Q: What does r²SCAN give for SrSi (strontium monosilicide) [Pnma, No. 62]?
A: The D_calc is 3.483 g/cm³, the average nearest-neighbour interatomic distance is 2.867 Å, the length of lattice vector a is 8.913 Å, the lattice parameter b is 4.045 Å, the c lattice constant is 6.120 Å and the ⟨d⟩ from the Sr site to its 7 NNs is 3.306 Å.
Experiment gives SrSi (Cmcm) a density of 3.49 g/cm³ (X-ray).

Q: What does PBEsol give for MnRu2CoGe2 [P3m1, No. 156]?
A: The D_calc is 9.997 g/cm³, the average nearest-neighbour interatomic distance is 2.493 Å, the length of lattice vector a is 4.133 Å, the c lattice constant is 5.180 Å and the ⟨d⟩ from the Ru site to its 14 NNs is 2.727 Å.